Computed values

Compound, Symmetry, System, Functional, Magnetization M [μB per atom]
LiFeAs, P4/nmm, +1.5% uniaxial strain along [001], DFT-PBEsol, 0.11